strontium niobium oxide Sr2Nb2O7 [Cmc21], (010) slab by r2SCAN meta-GGA -> adsorption energy of O by the try's functional 3.28 eV
(0001) corundum-type Mg4Ta2O9 surface by r2SCAN meta-GGA -> adsorption energy of O by the try's functional 3.43 eV